Simulation summary

Mn_Pd^× (site 1 of 4) in Sc2MnPd9 [P4/mmm, No. 123] (24-atom simulation cell, with respect to the elemental phases) was studied in r²SCAN, where its formation energy equals -0.46 eV.
Within PBEsol, Va_Ga^× (site 2 of 3) in Ga6PAs5 [C2, No. 5] (36-atom simulation cell, with respect to the elemental phases) is found to have a formation energy of 3.21 eV.
Within r²SCAN+D3(BJ)-ATM, a neutral Ba vacancy in Ba2AuN2 [P-1] (30-atom cell, from the pure elements) is found to have a formation energy of 3.04 eV.
Within r²SCAN+rVV10, a neutral Se-on-Pt antisite (next to 6 S) in PtSSe [P3m1] (36-atom cell, from the pure elements) is found to have a formation energy of 2.44 eV.
Within LDA, a neutral In-on-As antisite in InGa2N2As [P3m1] (24-atom cell, from the pure elements) is found to have a formation energy of 1.28 eV.
Within PET-OMat-S (machine-learned potential), P_Al^× (next to 1 As and 3 P) in Ga3Al3P5As [P2, No. 3] (24-atom simulation cell, with respect to the elemental phases) is found to have a formation energy of 2.82 eV.
Within LDA, Ca_i^× in Ca4Mg3 [R-3, No. 148] (28-atom supercell, Ca-rich conditions) (remark: doubtful: it includes the strain energy of another functional's geometry) is found to have a formation energy of 0.95 eV.
Va_Au^× (site 3 of 3) in NiAu5Cu6 [Cmmm, No. 65] (36-atom simulation cell, with respect to the elemental phases) was studied in optB88-vdW (remark: doubtful: it includes the strain energy of another functional's geometry), where its formation energy equals 0.64 eV.
Tl_Te^× (next to 3 Ti) in TlCuTiTe3 [P-1, No. 2] (36-atom simulation cell, with respect to the elemental phases) was studied in LDA (remark: doubtful: it includes the strain energy of another functional's geometry), where its formation energy equals 1.64 eV.
Within r²SCAN, Al_Ga^× (site 3 of 4) in Ga2AlPSb2 [P1, No. 1] (36-atom simulation cell, with respect to the elemental phases) is found to have a formation energy of -0.26 eV.
Within vdW-DF-cx, Va_Hf^× in Hf2PtS6 [P-3m1, No. 164] (36-atom simulation cell, with respect to the elemental phases) (remark: doubtful: it includes the strain energy of another functional's geometry) is found to have a formation energy of 8.93 eV.
A neutral S-on-B antisite in SrYBS4 [P21/m] (28-atom cell, from the pure elements) was studied in PET-OMat-S+D3(BJ) (machine-learned potential), where its formation energy equals 3.41 eV.
Va_Pt^× (site 4 of 7) in Ru5Pt7 [Cm, No. 8] (36-atom supercell, Pt-rich conditions) was studied in PET-OMAD-S (machine-learned potential), where its formation energy equals 1.78 eV.
Within HSE06+D3(BJ), a neutral Zr interstitial in Hf2ZrS4Se2 [P-3m1] (36-atom cell, from the pure elements) (remark: doubtful: it includes the strain energy of another functional's geometry) is found to have a formation energy of -1.80 eV.
Within vdW-DF-cx, Va_La^× in LaAuS2 [Pbcm, No. 57] (32-atom simulation cell, with respect to the elemental phases) (remark: doubtful: it includes the strain energy of another functional's geometry) is found to have a formation energy of 8.56 eV.
Within OFR2, P_In^× (4-fold site) in In2Al2N3P [P3m1, No. 156] (32-atom simulation cell, with respect to the elemental phases) (remark: doubtful: it includes the strain energy of another functional's geometry) is found to have a formation energy of -1.61 eV.
Within HSE06, Pt_In^× in V6PtIn [Pm-3, No. 200] (32-atom simulation cell, with respect to the elemental phases) (remark: doubtful: it includes the strain energy of another functional's geometry) is found to have a formation energy of -2.41 eV.
Sb_Si^× in Y6Si2SbTe3 [P-1, No. 2] (36-atom simulation cell, with respect to the elemental phases) was studied in PET-OMAD-S (machine-learned potential), where its formation energy equals -0.79 eV.
Within PET-OMat-S (machine-learned potential), Va_C^× in Si4C [C2, No. 5] (40-atom supercell, Si-rich conditions) is found to have a formation energy of 2.36 eV.
Va_Ca^× in CaLa2Se4 [P2/m, No. 10] (28-atom simulation cell, with respect to the elemental phases) was studied in r²SCAN+D3(BJ)-ATM (remark: doubtful: it includes the strain energy of another functional's geometry), where its formation energy equals 6.77 eV.
S_C^× in Zr3C2S [P63/mmc, No. 194] (48-atom simulation cell, with respect to the elemental phases) was studied in r²SCAN, where its formation energy equals 0.06 eV.
Within r²SCAN+rVV10, Va_Ta^× (next to 12 Co, 2 Nb and 2 Ta) in TiTa2NbCo8 [Pmm2, No. 25] (24-atom simulation cell, with respect to the elemental phases) (remark: doubtful: it includes the strain energy of another functional's geometry) is found to have a formation energy of 2.70 eV.
Va_Se^× (site 2 of 2) in ordered InTe0.5Se0.5 [P3m1, No. 156] (32-atom simulation cell, with respect to the elemental phases) was studied in LDA (remark: doubtful: it includes the strain energy of another functional's geometry), where its formation energy equals 2.82 eV.
Within r²SCAN+rVV10, In_i^× in In2AlAsSb2 [I-4m2, No. 119] (30-atom simulation cell, with respect to the elemental phases) is found to have a formation energy of 2.32 eV.